Calculated properties

With BEEF-vdW, we obtain for Ba3Zn2Pb4 [C2/m] an electronic density of states near the Fermi level (within about 0.4 eV) of 0.354 states/eV per atom.